Calculations on WNbS2Se2 [P3m1, trigonal] (-1.5% (0001) biaxial strain) with PBE+D3(BJ) yield an εzz (z normal to the (0001) plane) of 0.501 %.

Calculations on beta-GaSe [P63/mmc] (+2.4% biaxial strain in the (0001) plane) with PBE+D3(BJ) yield an εzz (z normal to the (0001) plane) of -1.347 %.

Calculations on delafossite CuInO2 (-1% (0001) biaxial strain) with DFT (PBEsol) yield an εzz (z normal to the (0001) plane) of 0.653 %.

With PBE+D3(BJ), we obtain for NbWSe4 [P-6m2, hexagonal] (+1.2% (0001) biaxial strain) an εzz (z normal to the (0001) plane) of -0.374 %.

Calculations on NbTaN2 [P-6m2, hexagonal] (-0.5% (0001) biaxial strain) with DFT (PBE) yield an εzz (z normal to the (0001) plane) of 0.271 %.

Calculations on 6H-CdI2 [P-3m1, trigonal] (-1.5% (0001) biaxial strain) with PBE+D3(BJ) yield an εzz (z normal to the (0001) plane) of 1.122 %.

With PBE+D3(BJ), we obtain for Mo2S3Se [R3m, rhombohedral] (-2% (0001) biaxial strain) an εzz (z normal to the (0001) plane) of 1.112 %.

Calculations on Bi2SbTe3 [P3m1, trigonal] (-1% (0001) biaxial strain) with PBE+D3(BJ) yield an εzz (z normal to the (0001) plane) of 1.122 %.